{"formula": "amorphous In-Ga-Zn-O (In:Ga:Zn = 3:1:1)", "case": "In atom (with a share of the trapped electrons; neighbours O at 2.15, 2.15, 2.21, 2.26 and 2.29 Å; nearest metal Ga at 3.02 Å; 2.08 Å from the defect) at an O vacancy (charge 0; the missing O was bonded to 4 In; nearest metals In at 1.8 Å, In at 2.1 Å, In at 2.4 Å, In at 2.6 Å and In at 3.8 Å)", "xc": "LAK ΔSCF on r²SCAN geometries", "remark": "not checked against measurements; a learned potential made the glass", "In 3d core-level shift (CLS) from the mean In binding energy in the pristine film [eV]": -0.08}